Calculated properties

We ran MACE-MPA-0 (machine-learned potential) on BaPdZn₂Ga (space group Imm2, No. 44) (at p = 2 GPa) and found that its cell volume per atom is 21.5 Å³/atom. When K₃AlP₂ (space group Ibam, No. 72) ((001) biaxial strain, ε∥ = +2.4%, ε⊥ = 0) is calculated with r2SCAN meta-GGA (remark: doubtful), the direction-averaged optical dielectric constant is 5.316 and the static refractive index n(0) averaged over directions is 2.306. When FrRbAg₂Te₂ (space group P-3m1, No. 164) (under +2.25% shear between [11-20] and [1-100]) is calculated with DFT (PBEsol), the lowest optical phonon frequency at Γ (imaginary shown as negative) is 34.11 cm^-1. We ran PBEsol+D3(BJ) on KAu₂PSe₄ (space group I222, No. 23) (at p = 1.5 GPa) and found that its computed smallest valence-to-conduction band gap at the same k-point is 0.850 eV. We ran DFT (PBEsol) on GaBPSb (space group I2₁2₁2₁, No. 24) (remark: doubtful: the gap is so narrow that the bands may be crossed or inverted) and found that its computed E_gap is 0.08 eV. When PtBiTe (space group Pmn2₁, No. 31) (uniaxial [001] strain of +0.8%) is calculated with DFT (PBEsol), the lowest optical phonon frequency at Γ (imaginary shown as negative) is 51.80 cm^-1. When Rb₂LiIrBr₆ (space group P-3m1, No. 164) (biaxially strained by +1.2% in the (11-20) plane) is calculated with r2SCAN meta-GGA, the unit-cell parameter a is 7.454 Å, the cell length c is 6.520 Å, the calculated density is 4.534 g cm⁻³, the ⟨dNN⟩ is 2.748 Å, the shortest Br–X distance (X in the first shell) is 2.512 Å and the first-shell Br bond distance (max.) is 2.719 Å. We ran r2SCAN meta-GGA on SrAgZn₂Ga (space group Imm2, No. 44) and found that its E_f is -0.29 eV per atom. When TiCr₅ (space group C2/m, No. 12) ((010) biaxial strain, ε∥ = -2.4%, ε⊥ = 0) is calculated with r2SCAN meta-GGA, the density of states within about 0.2 eV of the Fermi energy is 0.589 states/eV per atom, the E_strained − E_unstrained is 24.33 meV per atom and the average in-plane stress (tensile positive) is -14.20 GPa. We ran rVV10 on beta-WP₂ and found that its density of states within about 0.2 eV of the Fermi energy is 0.182 states/eV per atom. When SrZn2Y (space group Fm-3m) is calculated with HSE06 hybrid DFT, the computed E_gap is 0.00 eV. We ran DFT (PBEsol) on CdAu₂GeS₂Se₂ (space group C2, No. 5) and found that its cell volume per atom is 24.0 Å³/atom. When W₃Sn (space group Pm-3n, No. 223) is calculated with rev-vdW-DF2, the computed E_gap is 0.00 eV. When Na₂InLaIBr₅ (space group P1, No. 1) is calculated with mBEEF, the computed E_gap is 2.75 eV. We ran rVV10 on VS2 (space group P63mc) (remark: not the ground state; doubtful) and found that its lowest optical phonon frequency at Γ (imaginary shown as negative) is 28.90 cm^-1. When BaAg₂SiS₄ (space group I222, No. 23) is calculated with r2SCAN meta-GGA, the cell volume per atom is 23.2 Å³/atom. We ran HSE06 hybrid DFT on MgSi (space group Pnma, No. 62) (remark: doubtful: it includes the strain energy of another functional's geometry) and found that its E_f is -0.03 eV per atom. When CuGeAsTe (space group R3m, No. 160) is calculated with PET-MAD-S 1.6 (machine-learned potential), the E_f is -0.05 eV per atom. When NbW (space group Fd-3m, No. 227) (-3% [001] uniaxial strain, lateral dimensions fixed) is calculated with HSE06 hybrid DFT, the computed E_gap is 0.00 eV. When antiperovskite Y₃AlC is calculated with PET-OMAD-S (machine-learned potential) (remark: without LO-TO splitting), the highest optical phonon frequency at Γ is 346 cm^-1. When RuPdGa₂ (space group Fm-3m, No. 225) is calculated with SCAN, the cell volume per atom is 13.7 Å³/atom. When CdIn₅ (space group P4/mmm, No. 123) is calculated with r2SCAN meta-GGA, the E_f is 0.01 eV per atom. When CdNi₂AuN (space group P4/mmm, No. 123) is calculated with r2SCAN meta-GGA, the calculated density is 11.13 g cm⁻³, the ⟨dNN⟩ is 2.137 Å, the unit-cell parameter a is 3.818 Å, the cell length c is 4.512 Å and the average nearest-neighbor distance at the 2-coordinate Cd site is 2.256 Å. When zinc blende ZnS is calculated with AFQMC, the cohesion energy is 3.207 eV per atom. In the lab, ZnS (F-43m) shows a cohesive energy of 609 kJ/mol, or 3.16 eV per atom (zinc blende).